Calculated properties

Crystal, Symmetry, Functional, Result
rock-salt YP, Fm-3m, the RPA on a second structure type (on r2SCAN's orbitals), relative energy of the zinc-blende form by the RPA 606 meV per atom; absolute RPA energy difference from the zinc-blende form 606 meV per atom
B1 cadmium(II) oxide, -, the RPA on a second structure type (on r2SCAN's orbitals), relative energy of the zinc-blende form by the RPA 93 meV per atom